First-principles data

| Formula | Space group | Theory | Result |
|---|---|---|---|
| Li2Ba2PuO6 | R-3m | r2SCAN+U | energy above the hull (EAH) 30 meV atom⁻¹; crystal density 6.47 g/cm³ |
| Ca$_{2}$Au$_{6}$In$_{3}$ | Cmmm, No. 65 | r2SCAN meta-GGA | formation energy per atom -0.5 eV per atom |